At the PET-OMAD-S+D3(BJ) (machine-learned potential) level, BaSe₂ in C2/c, no. 15 shows an energy of formation of -1.40 eV per atom. At the PBEsol level, Cd4HgS2Se3 in Cm shows a lattice constant c of 17.49 Å, a density of 5.856 g/cm³, a mean distance to the nearest neighbour of 2.574 Å and a mean distance from S to its 4 nearest neighbours of 2.553 Å. At the SevenNet-0 (machine-learned potential) level, Ru₂CoNi₂Al₃ in R3m, no. 160 shows a bulk modulus of 197 GPa. According to r2SCAN, a neutral vanadium monovacancy (v_{V}) (next to 4 Cr and 4 Ru) in V₄Cr₃Ru in Pmmm, no. 47 (cell size N_atoms = 32) has a mean outward shift of the defect site's first shell of neighbours of -0.007 Å and a largest shift of a host atom of 0.034 Å.